PtCu [P-6m2]
functional: DFT (r2SCAN)
unscreened Drude plasma energy: 7.15 eV
minimum unscreened plasma energy over polarizations: 5.26 eV
lowest plasmon energy ħω_pl: 13.11 eV
localised surface plasmon Q factor (−ε_1/ε_2) for 633 nm light: 0.55
solar absorptivity of the opaque material: 30 %
luminous transmittance of a 10 nm thick film: 25 %